First-principles data

ωB97M-V//r²SCAN+rVV10 with a CCSD(T) cluster correction run on H-passivated Si(110), reaction SnH4(g) + H* → SnH3* + H2(g) (exchange with a surface group; the molecule's Sn atom gives one of its own H atoms to the leaving group, and takes the surface's) at a surface Si atom, slab model with a 1.25 nm² lateral cell (remark: not checked against measurements) finished: barrier height referenced to the adsorbed state = 2.10 eV, ETS relative to separated reactants = 1.88 eV, Ea,rev (from adsorbed products) = 2.38 eV, overall activation energy, largest rise from any state to a later one, with desorption included = 2.10 eV
ωB97M-V//r²SCAN+rVV10 run on amorphous Si2N2O surface terminated with 1.7 NH2, 3.4 OH and 3.4 NH groups per nm², reaction N-H* + SiH4 → N-SiH3* + H2, 1.18 nm² of surface per supercell (remark: r2SCAN+rVV10 missed its lab check on barriers; its edge-sharing tetrahedra may be unusually reactive; one patch of a glass that a learned potential made; the slab has a lower form) finished: surface reaction barrier starting from the adsorbed state = 1.65 eV, ETS relative to the separated reactants = 1.31 eV
RPBE//r²SCAN+rVV10 run on otherwise clean Al0.5Ga0.5N(10-10), reaction NH3(g) + CH3* → NH2* + CH4(g) (exchange with a surface group; the molecule's H atom bonds to the surface group's C atom, and the rest of the molecule stays on the surface) at a surface Ga atom, a neighbouring N bears H, 1.27 nm² cell (remark: not checked against measurements; a higher saddle may lie on the way; one random arrangement of the alloy; the barrier may be largely the molecule's release from another site; the saddle covers only a later part of the step) finished: barrier height referenced to the adsorbed state = 1.53 eV, ETS relative to separated reactants = 0.50 eV, Ea,rev (from adsorbed products) = 0.76 eV
ωB97M-V//r²SCAN+rVV10 run on hydroxylated α-cristobalite SiO2(101) with 4.9 single silanols per nm², reaction O-H* + HfCp2Me2 → O-Hf(C5H5)2Me* + CH4 (first ligand exchange), slab model with a 1.63 nm² lateral cell (remark: r2SCAN+rVV10 missed its lab check on barriers) finished: barrier height referenced to the adsorbed state = 0.45 eV, ETS relative to separated reactants = -0.34 eV, Ea,rev (from adsorbed products) = 2.43 eV, overall activation energy, largest rise from any state to a later one, with desorption included = 0.45 eV
HSE06-D3(BJ)//r²SCAN+rVV10 run on Ge(100)-(2×1) with one OH and one H per dimer, all OH on the same side of the dimer row, reaction O-H* + SiMe3(NMe2) → O-SiMe3* + HNMe2 (first ligand exchange), slab model with a 1.28 nm² lateral cell (remark: r2SCAN+rVV10 missed its lab check on barriers) finished: barrier height referenced to the adsorbed state = 0.76 eV, ETS relative to separated reactants = -0.11 eV, Ea,rev (from adsorbed products) = 1.23 eV, overall activation energy, largest rise from any state to a later one, with desorption included = 0.76 eV
rev-vdW-DF2//r²SCAN+rVV10 run on pristine Pt(111), reaction MoO2Br2 → MoO2Br* + Br*, 1.07 nm² of surface per supercell (remark: r2SCAN+rVV10 missed its lab check on barriers; its electronic state is in doubt; the adsorbed molecule has a nearly broken bond) finished: surface reaction barrier starting from the adsorbed state = 0.78 eV
r²SCAN+rVV10 run on otherwise H-covered Si(001)-2×1, with one Sb atom just under the site, reaction Cl* + H* → HCl(g) (recombinative desorption) at neighbouring atoms of two dimers in one row (Si-Cl and Si-H), 2.36 nm² cell (remark: this method missed its lab check on barriers) finished: activation energy Ea = 1.97 eV, Ea,rev (from adsorbed products) = 0.00 eV
HSE06-D3(BJ)//r²SCAN+rVV10 run on amorphous Si3N4 with 4.3 NH2 and 4.3 NH per nm², reaction Ru(PhEt)(Et-chd) → Ru(PhEt)* + Et-chd (Ru(PhEt)(Et-chd) = (1-ethyl-1,4-cyclohexadiene)(ethylbenzene)ruthenium) at a full inhibitor layer of acetylacetone (enol) (bound by Hacac + NH2* → C5H7O2* + NH3; 3.4 per nm²), 1.16 nm² cell (remark: not checked against measurements; crowded by its periodic images; from a constrained structure, not a true saddle; its edge-sharing tetrahedra may be unusually reactive; one patch of a glass that a learned potential made; the slab has a lower form) finished: surface reaction barrier starting from the adsorbed state = 5.72 eV
r²SCAN+rVV10 run on a-InGaZnO4 surface, OH coverage 6.9 nm⁻², reaction O-SnMe(NMe2)2* + H2O → O-SnMe(NMe2)(OH)* + HNMe2 (co-reactant's ligand exchange; following O-H* + SnMe(NMe2)3 → O-SnMe(NMe2)2* + HNMe2; the grafted Sn is bonded to two O of the surface), slab model with a 1.16 nm² lateral cell (remark: this method missed its lab check on barriers; a higher saddle may lie on the way; one patch of a glass that a learned potential made) finished: barrier height referenced to the adsorbed state = 0.59 eV, ETS relative to separated reactants = -0.36 eV, Ea,rev (from adsorbed products) = 0.55 eV, overall activation energy, largest rise from any state to a later one, with desorption included = 0.62 eV
rev-vdW-DF2//r²SCAN+rVV10 run on Si0.5Ge0.5(100)-(2×1), with one Cl on each dimer atom, etch step (*Ge)(*Si)GeCl2 + Cl2(g) → (*Si)GeCl3 + *GeCl (Cl2 breaking the Ge-Ge back bond; once the site has reacted with 1 Cl2), at the Ge that starts bonded to Cl at 2.18, Cl at 2.27, Si at 2.44 and Ge at 2.52 Å, whose 2.52 Å bond breaks, 1.22 nm² cell (remark: r2SCAN+rVV10 missed its lab check on barriers; a lower path may exist; includes the strain of a crowded layer; one random arrangement of the alloy) finished: E_act (adsorbed reactants → TS) = 0.29 eV, TS energy relative to isolated reactants = 0.28 eV, Ea (reverse) = 1.96 eV, overall activation energy (maximum energy increase from any state to any subsequent state) = 0.29 eV
r²SCAN+rVV10 run on bare Cu(110), reaction MoO2Cl2 → MoO2Cl* + Cl* (dissociative adsorption), 1.08 nm² cell (remark: this method missed its lab check on barriers; no saddle was found) finished: activation energy from the start of the reaction path = 0.00 eV
HSE06-D3(BJ)//r²SCAN+rVV10 run on 4H-SiC(0001), with one OH on each top Si atom, reaction O-H* + MoO2Cl2 → O-MoO2Cl* + HCl, 0.98 nm² cell (remark: r2SCAN+rVV10 missed its lab check on barriers; a higher saddle may lie on the way; a lower path may exist; on the hexagonally stacked one of this polytype's two terraces) finished: surface reaction barrier starting from the adsorbed state = 0.66 eV, ETS relative to the separated reactants = 0.15 eV
rev-vdW-DF2//r²SCAN+rVV10 run on amorphous TiO2 with 4.1×10¹⁴ OH/cm², reaction O-H* + SiMe2(NMe2)2 → O-SiMe2(NMe2)* + HNMe2 (SiMe2(NMe2)2 = bis(dimethylamino)dimethylsilane), 1.46 nm² of surface per supercell (remark: r2SCAN+rVV10 missed its lab check on barriers; one patch of a glass that a learned potential made; the saddle may be that of another motion) finished: surface reaction barrier starting from the adsorbed state = 0.34 eV, ETS relative to the separated reactants = -0.82 eV
r²SCAN+rVV10 run on clean InAs(110), reaction Si (adatom) + In (top layer) → Si (top layer) + In (adatom) (an adatom's exchange into the top layer), 1.57 nm² cell (remark: not checked against measurements) finished: activation energy Ea = 0.46 eV, energy barrier of the reverse step = 1.50 eV
optB88-vdW//r²SCAN+rVV10 run on amorphous Ta2O5 with 4.7 OH per nm², reaction C4H9S* → C4H8 + S* + H* at a full inhibitor layer of butanethiol (bound by BuSH + OH* → C4H9S* + H2O; 3.1 per nm²), 1.27 nm² cell (remark: r2SCAN+rVV10 missed its lab check on layers' densities and losses; one patch of a glass that a learned potential made; the slab has a lower form) finished: reaction barrier = 1.84 eV, energy of reaction to the adsorbed products = 1.38 eV, ΔE_rxn to the separated products = 2.03 eV, energy cost of desorbing the volatile by-product = 0.65 eV
r²SCAN+rVV10 run on Cu2O(100) with 5.6 bridging OH per nm² (a model of copper's native oxide), reaction [C6H6N]* + MoCl5 → Cl* + [C6H6N]MoCl4 at a full inhibitor layer of aniline (bound by aniline + OH* → C6H6N* + H2O; 4.2 per nm²), less one molecule per cell,, 1.43 nm² cell (remark: not checked against measurements; a structure isn't fully relaxed; from a constrained structure, not a true saddle; the adsorbed precursor is ionized, so this holds only at about one per cell) finished: surface reaction barrier starting from the adsorbed state = 1.68 eV
optB88-vdW//r²SCAN+rVV10 run on amorphous Al2O3 with 7.2×10¹⁴ OH/cm², reaction O-H* + Si(nBu)(OH)3 → O-Si(nBu)(OH)2* + H2O (Si(nBu)(OH)3 = butyltrihydroxysilane), 1.11 nm² of surface per supercell (remark: r2SCAN+rVV10 missed its lab check on barriers; a lower path may exist; one patch of a glass that a learned potential made; the saddle covers only part of the step; the slab has a lower form) finished: surface reaction barrier starting from the adsorbed state = 1.27 eV, ETS relative to the separated reactants = -0.84 eV
r²SCAN+rVV10 run on α-AlF3(01-12), five-coordinated site, ligand transfer F* + SiCl4 → Cl* + SiFCl3, which hands Cl to a top Al atom (originally bonded to 5 F), periodic surface cell, 1.92 nm² in area (remark: this method missed its lab check on barriers) finished: E(TS) − E(adsorbed state) = 0.27 eV, transition state energy with respect to the separated reactants = -0.42 eV, reverse activation barrier relative to the adsorbed products = 0.20 eV
HSE06-D3(BJ)//r²SCAN+rVV10 run on surface-fluorinated rutile SnO2(110) with F coverages of 4.7 nm⁻² (terminal) and 4.7 nm⁻² (bridging), etch step *SnF + *O + HF(g) + H2O(g) → *SnF-F + *O-H + H2O(g) (HF splitting its H-F bond over SnF and O, with H2O as the proton's relay), periodic surface cell, 1.29 nm² in area (remark: not checked against measurements; a barrierless path may exist; a higher saddle may lie on the way; sensitive to the slab's thickness; the products lie above the transition state; the saddle covers only a later part of the step) finished: activation energy from the initial state = 0.21 eV, transition state energy with respect to the separated reactants = -0.86 eV
rev-vdW-DF2//r²SCAN+rVV10 run on Cl-terminated m-HfO2(-111) (9.2 Cl nm⁻²), ligand transfer Cl* + CH3COOH → CH3COO* + HCl, which hands CH3COO to a top Hf atom (originally bonded to 4 O and 3 Cl), periodic surface cell, 1.31 nm² in area (remark: r2SCAN+rVV10 missed its lab check on barriers; includes the strain of a crowded layer) finished: E(TS) − E(adsorbed state) = 1.15 eV, transition state energy with respect to the separated reactants = 0.60 eV, overall energy barrier, desorption included (largest energy rise from any state to any later state) = 1.15 eV
RPBE//r²SCAN+rVV10 run on pristine W(110), reaction C3H9Si* + H2O → C3H10OSi + H* at a full inhibitor layer of chlorotrimethylsilane (bound by SiMe3Cl → SiC3H9* + Cl*; 2.0 per nm²), 1.48 nm² of surface per supercell (remark: r2SCAN+rVV10 missed its lab check on layers' densities and losses; a higher saddle may lie on the way; includes a rearrangement of the surface) finished: surface reaction barrier starting from the adsorbed state = 0.79 eV
r²SCAN+rVV10 run on otherwise hydrogen-terminated diamond(111), reaction H(g) + Cl* → HCl(g) (abstraction by a radical) at a surface C atom, adjacent C-H group, surface supercell of 0.88 nm² (remark: this method missed its lab check on barriers; no saddle was found) finished: activation energy from the start of the reaction path = 0.00 eV, overall activation energy, largest rise from any state to a later one, with desorption included = 0.19 eV
r²SCAN+rVV10 run on hydrogenated amorphous silicon carbon nitride (SiCN:H) with 39 at.% H (model composition Si36N22C28H54), reaction Si-H + H2O → Si-OH + H2 of one molecule with one Si-H bond, bond with the minimum transition-state energy among those sampled (remark: barely checked against measurements; the glass is a bond-switching model; probably about 0.2 eV too low, to judge by coupled cluster on molecules) finished: activation energy relative to the molecule's lowest-energy state next to the bond = 1.51 eV
r²SCAN+rVV10 run on InAs(110) clean surface, reaction Sb (adatom) + As (top layer) → Sb (top layer) + As (adatom) (an adatom's exchange into the top layer), slab model with a 1.57 nm² lateral cell (remark: not checked against measurements; a lower path may exist) finished: activation energy Ea = 0.90 eV, energy barrier of the reverse step = 0.52 eV
rev-vdW-DF2//r²SCAN+rVV10 run on Al(111) + 3.6 F nm⁻² (terrace), etch step *AlF2 + *F → AlF3(g) (the Al is an adatom, and takes F from the terrace), periodic surface cell, 1.10 nm² in area (remark: not checked against measurements; a higher saddle may lie on the way) finished: energy barrier = -0.05 eV, reverse activation barrier relative to the adsorbed products = 0.40 eV, overall energy barrier, desorption included (largest energy rise from any state to any later state) = 1.04 eV
optB88-vdW//r²SCAN+rVV10 run on bare Mo(110), reaction SiMe3Cl → SiC3H9* + Cl* (SiMe3Cl = chlorotrimethylsilane), 1.12 nm² cell (remark: r2SCAN+rVV10 missed its lab check on barriers) finished: surface reaction barrier starting from the adsorbed state = 0.44 eV, ETS relative to the separated reactants = -0.33 eV
RPBE//r²SCAN+rVV10 run on clean tetragonal SrTiO3(001) with SrO as the outermost layer, etch step *Sr + *OH + HF(g) → *Sr-F + H2O(g) (HF turning OH into H2O, with its F going to Sr; once the site has reacted with 1 HF), periodic surface cell, 1.21 nm² in area (remark: not checked against measurements; a higher saddle may lie on the way; a lower path may exist; the saddle covers only a later part of the step) finished: activation energy from the initial state = 0.29 eV, transition state energy with respect to the separated reactants = -0.95 eV, overall energy barrier, desorption included (largest energy rise from any state to any later state) = 0.60 eV
r²SCAN+rVV10 run on F-covered monoclinic ZrO2(-111), 18.0 F atoms/nm², ligand transfer F* + TiCl4 → Cl* + TiFCl3, which hands Cl to a top Zr atom (originally bonded to 5 F and 3 O), periodic surface cell, 1.33 nm² in area (remark: this method missed its lab check on barriers; a higher saddle may lie on the way; a lower path may exist; the starting site has a lower form; the surface is metastable, as it has a lower form) finished: E(TS) − E(adsorbed state) = 0.83 eV, transition state energy with respect to the separated reactants = -0.16 eV, reverse activation barrier relative to the adsorbed products = 0.32 eV
r²SCAN+rVV10 run on clean GaN(0001) with N adatoms, reaction 2 N (adatoms) → N2(g) (desorption of a group V dimer) at two adatoms in neighbouring hollows (bare N and bare N), not counting the cost of moving one adatom there from the 2×2 pattern, 1.05 nm² cell (remark: not checked against measurements; a spin crossing wasn't calculated; its electronic state is in doubt) finished: activation energy Ea = 2.64 eV
RPBE//r²SCAN+rVV10 run on TiN(111) + 1 ML O (next-layer N sites) + 1/3 ML H (on O), reaction O-H* + Hf(NO3)4 → O-Hf(NO3)3* + HNO3, 0.93 nm² of surface per supercell (remark: r2SCAN+rVV10 missed its lab check on barriers; a lower path may exist; includes a rearrangement of the surface) finished: surface reaction barrier starting from the adsorbed state = 2.17 eV
RPBE//r²SCAN+rVV10 run on hydroxylated beta-Ga2O3 (010) surface with 5.8 terminal and 5.8 bridging OH groups per square nanometre, reaction O-H* + InCl3 → O-InCl2* + HCl (first ligand exchange), slab model with a 1.37 nm² lateral cell (remark: r2SCAN+rVV10 missed its lab check on barriers; no saddle was found) finished: barrier height referenced to the adsorbed state = 0.82 eV
ωB97M-V//r²SCAN+rVV10 run on fivefold-coordinated site on GaF3(01-12), ligand transfer F* + TiCl4 → Cl* + TiFCl3, which hands Cl to a top Ga atom (originally bonded to 5 F), periodic surface cell, 2.01 nm² in area (remark: r2SCAN+rVV10 missed its lab check on barriers; no saddle was found; the ligand ends on another atom) finished: E(TS) − E(adsorbed state) = 1.07 eV, overall energy barrier, desorption included (largest energy rise from any state to any later state) = 1.07 eV